Calculated properties

Within MACE-MPA-0 (machine-learned potential), Al3 Ga4 In1 O12 (R3, rhombohedral) is found to have a S-wave velocity of the polycrystalline material of 4.083 km/s and a Debye temperature derived from elastic moduli of 632.8 K.
Within PET-MAD-S 1.6 (machine-learned potential), Au2 Ge3 K6 Si5 (Pm, monoclinic) is found to have a S-wave velocity of the polycrystalline material of 1.765 km/s and a Debye temperature derived from elastic moduli of 190.0 K.
Within PET-OMat-S (machine-learned potential), Al3Co (Pm-3m) is found to have a S-wave velocity of the polycrystalline material of 3.806 km/s and a Debye temperature derived from elastic moduli of 530.3 K.
Within GFN1-xTB (tight binding), As3 Ga4 P1 (P-43m, cubic) is found to have a S-wave velocity of the polycrystalline material of 2.561 km/s and a Debye temperature derived from elastic moduli of 296.2 K.